1. HgCd4Se5 [No. 82]: PBEsol volume 28.4 Å³/atom
2. IrCoCu2Al6 [P3m1]: HSE06 (remark: doubtful: it includes the strain energy of another functional's geometry) formation energy -0.50 eV/atom